{"compound": "gaseous InI3⁻", "system": "doublet, anion of: indium triiodide", "method": "ωB97X-D3(BJ)", "centre-to-ligand In–I distance [Å]": 2.746, "θ(I–In–I) [deg]": 108}